First-principles data

MACE-MPA-0 (machine-learned potential) predicts that the TaFe2Pt (100) surface in I-4m2 (3.7 Å thin film) has a surface energy of 2.50 J/m². DFT-PBEsol gives the Zr2PtGe (010) surface in P2_1/m (7.8 Å thin film) a surface energy of 1.92 J/m². MGGAC predicts that SnNb2MoS8 in P3m1 (remark: doubtful: a missing or small moment may come from starting with too little spin, or none) has a density of states within about 0.4 eV of the Fermi level of 0.388 states/eV per atom and a largest spin moment on one atom of 0.004 μB. DFT-PBEsol gives SnGeSTe in Pm a lattice constant a of 4.531 Å, a lattice constant b of 4.067 Å and a lattice constant c of 5.836 Å. DFT-HSE06 gives the Ca3Au4Ge2 (001) surface in C2/m (15.9 Å thin film) (remark: doubtful: it includes the strain energy of another functional's geometry) a surface energy of 0.61 J/m². PET-MAD-S 1.6 (machine-learned potential) gives Ir2RhS8 in P-1 a transverse speed of sound in a polycrystal of 3.296 km/s and an elastic Debye temperature of 424.6 K. rev-vdW-DF2 gives Sn4Ge4SeS3Te4 in Cm a hole mass (harmonic mean over directions) of 0.225 m_e and an energy of mixing from SnGeSTe and SnGeSeTe in the Pm structure of 3.072 meV/atom. BLYP gives a H substitutional on N in Al6C3N2 in R-3m (1/8 substitution) (remark: doubtful: it includes the strain energy of another functional's geometry) a substitution energy of 4.53 eV.